Simulation summary

formula  symmetry  system  theory  remark  formation energy [eV/atom]  experiment
MgZnCd2Te4  P-4m2  1 + 1 superlattice  PET-MAD-S 1.6 (machine-learned potential)  -  -0.71  -
hexagonal BiTeF  P6_3mc, no. 186  -  PET-MAD-S 1.6 (machine-learned potential)  -  -1.23  -
trigonal CdNiS2  P3m1, no. 156  -  LDA  doubtful: it relaxed to a cell whose proportions differ from the given one's by over 8%  -0.42  -
SrCaCo2O4  P4/mmm  1 + 1 superlattice  BLYP  -  -2.06  -
WMoS4  P-6m2  -  r2SCAN+rVV10  -  -1.02  -
Fe2PdPtNi4  Pm  2 + 2 superlattice  AM05  doubtful: it includes the strain energy of another functional's geometry  -0.09  -
LaPtSi  I41md  -  r2SCAN+rVV10  doubtful: it includes the strain energy of another functional's geometry  -1.25  -
monoclinic CoPdPtNi2  Pc, no. 7  superlattice with 2/2 periodicity  GGA-PBEsol  -  0.03  -
Nb4AsP3  Cm  -  GGA-PBEsol  doubtful: it includes the strain energy of another functional's geometry  -1.01  -
monoclinic PdPtSi2  P2_1/m, no. 11  superlattice with 1/1 periodicity  rSCAN  doubtful: it includes the strain energy of another functional's geometry  -0.59  -
monoclinic Sn2Ge2SeSTe2  Pm, no. 6  superlattice with 2/2 periodicity  r²SCAN  doubtful: it includes the strain energy of another functional's geometry  -0.17  -
trigonal GaInNAs  P3m1, no. 156  -  PET-OMat-S (machine-learned potential)  -  0.18  -
chalcopyrite silver indium telluride  -  -  LDA  -  -0.21  formation enthalpy -123 kJ/mol
orthorhombic HfBiZn  Pmmn, no. 59  superlattice with 2/2 periodicity  r²SCAN  -  0.02  -
monoclinic PdPtGeSi  Pm, no. 6  superlattice with 1/1 periodicity  r2SCAN+D3(BJ)  doubtful: it includes the strain energy of another functional's geometry  -0.55  -
tetragonal Ti4CN  I-4m2, no. 119  -  GGA-PBEsol  -  -1.07  -
tetragonal SnPbSeS  P4/mmm, no. 123  -  r²SCAN  -  -0.53  -
tetragonal Mg2RbAgF6  P4/mmm, no. 123  superlattice with 2/2 periodicity  GGA-PBEsol  doubtful: it includes the strain energy of another functional's geometry  -2.99  -
tetragonal CsRbSe  P4/mmm, no. 123  superlattice with 4/4 periodicity  PET-OMat-S (machine-learned potential)  -  -1.07  -
Li2ClBr  Pmc21  -  PET-OMat-S (machine-learned potential)  -  -1.83  -
monoclinic HfTiGe2Si2  P2, no. 3  superlattice with 2/2 periodicity  PET-OMat-S (machine-learned potential)  -  -0.44  -
HfZrCN  Pm  2 + 2 superlattice  PET-MAD-S 1.6 (machine-learned potential)  -  -1.59  -
orthorhombic Ti2W2CN  Imm2, no. 44  -  GGA-PBE  -  -0.56  -
NbMoTiVSi4  Pmm2  1 + 1 superlattice  GGA-PBEsol  -  -0.40  -